monoclinic P21/c ZrO₂ with 6.25% cation-site Gd doping and 1.56% of O sites vacant for charge compensation, clamped to the polar phase's (001) plane at +1% biaxial strain, in its own lowest orientation, one quasi-random Zr30Gd2O63 cell by r2SCAN+rVV10 => mean Born effective charge of Gd 3.97 e, mean Born effective charge of Zr 5.26 e, mean Born effective charge of O -2.63 e